ZnMnLa₂As₂S₂ (P4̄m2, tetragonal) (+1% biaxial strain in the (100) plane) was studied in AM05, where its maximum spin magnetic moment on a single atom equals 3.939 μ_B. Within DFT (PBEsol), SnFeAg₂S₄ (Fmm2, orthorhombic) (-2% biaxial strain in the (001) plane) is found to have a maximum spin magnetic moment on a single atom of 3.011 μ_B, an E_strain of 3.420 meV atom⁻¹ and an average of the two in-plane principal stresses (tension taken as positive) of -1.225 GPa.